DFT results

compound; space group; system; theory; result; experiment
HfTc7Ga; Fmm2; no spin; r²SCAN; "density 11.62 g/cm³; cohesive energy 5.98 eV/atom; states at Fermi level 0.942 per eV per atom"; -
Bi3SI7; P3m1; -; r2SCAN+D4; "density 5.71 g/cm³; energy above competing phases 14 meV/atom"; -
(NO₂)NO₂Cl₂F₄; Pm; -; r2SCAN+D4; density 2.00 g/cm³; -
KH; P6₃/mmc; -; r2SCAN+rVV10; "density 1.51 g/cm³; energy above competing phases 32 meV/atom; cohesive energy 1.91 eV/atom"; "KH (B1, Fm-3m): density 1.47 g/cm³; KH (Fm-3m): cohesive energy 88 kcal/mol (atomization energy per formula unit)"
Co₃PdN; Pm3̄m; -; r²SCAN; "density 9.06 g/cm³; energy above competing phases -8 meV/atom; cohesive energy 4.63 eV/atom; states at Fermi level 0.77 per eV per atom"; -
NaPtAg; F4̄3m; -; r²SCAN; "density 8.36 g/cm³; energy above competing phases 498 meV/atom; cohesive energy 2.97 eV/atom; states at Fermi level 0.16 per eV per atom"; -
rocksalt YbS; Fm3̄m; -; r²SCAN; "density 7.94 g/cm³; energy above competing phases -513 meV/atom; cohesive energy 4.95 eV/atom"; density 7.38 g/cm³, cohesive energy 199.4 kcal/mol (mass spectrometry)
InSnSBr; Pmn2₁; -; optB86b-vdW; "density 5.15 g/cm³; energy above competing phases 20 meV/atom"; -
Cs₂AgI₅; Pm; -; r2SCAN+rVV10; "density 4.79 g/cm³; energy above competing phases 41 meV/atom; cohesive energy 2.46 eV/atom"; -
Ga₄P₄Se₃S₁₃; P1; -; r2SCAN+rVV10; "density 3.07 g/cm³; energy above competing phases 12 meV/atom; cohesive energy 3.58 eV/atom"; -
Au₂Al; Pnma; -; r²SCAN; "density 14.14 g/cm³; cohesive energy 3.80 eV/atom; states at Fermi level 0.20 per eV per atom"; -
hexagonal ZrRuAs; -; -; r2SCAN+rVV10; "density 9.09 g/cm³; energy above competing phases 6 meV/atom; cohesive energy 6.21 eV/atom; states at Fermi level 0.78 per eV per atom"; -
CuIn; P2₁3; -; r²SCAN; "density 8.60 g/cm³; cohesive energy 3.04 eV/atom; states at Fermi level 0.158 per eV per atom"; -
Ti₂CH; R3̄m; -; r²SCAN; "density 4.55 g/cm³; energy above competing phases 39 meV/atom; cohesive energy 5.60 eV/atom; states at Fermi level 0.56 per eV per atom"; -
Lu₃GaO₆; R3̄; -; r²SCAN; "density 8.99 g/cm³; energy above competing phases 27 meV/atom; cohesive energy 6.69 eV/atom"; -
Li₂MgGa; F4̄3m; -; r²SCAN; "density 2.62 g/cm³; energy above competing phases 6 meV/atom; cohesive energy 2.18 eV/atom; states at Fermi level 0.28 per eV per atom"; -